Simulation summary

At the r2SCAN+rVV10 level, polar Pca2₁ ZrO<sub>2</sub> containing Nd on 6.25% of cation sites together with compensating O-site vacancies on 1.56% of O sites ((001) film, equibiaxial strain +2%, one SQS realization, cell contents Zr<sub>30</sub>Nd<sub>2</sub>O<sub>63</sub>) shows an average Born effective charge of Nd of 4.15 e, an average Born effective charge of Zr of 5.34 e and an average Born effective charge of O of -2.68 e.